{"compound": "beta-Ge3N4", "system": "P63 starting geometry", "method": "WC", "remark": "doubtful: it includes the strain energy of another functional's geometry", "relative energy vs. the P63/m polymorph [meV atom⁻¹]": -0.01}
{"compound": "willemite-II Si3N4", "method": "WC", "remark": "doubtful: it includes the strain energy of another functional's geometry", "relative energy vs. the P63/m polymorph [meV atom⁻¹]": 84.24}